Simulation summary

With RPBE, we obtain for Al in place of Ni at the Σ = 9 (221) symmetric tilt grain boundary (tilt axis [1-10]) in CsCl-type NiAl (areal concentration: one antisite defect in every 0.74 nm²) (remark: not checked against measurements) an energy of the solute at its most stable segregation site minus that on a substitutional site in bulk NiAl of -1.12 eV.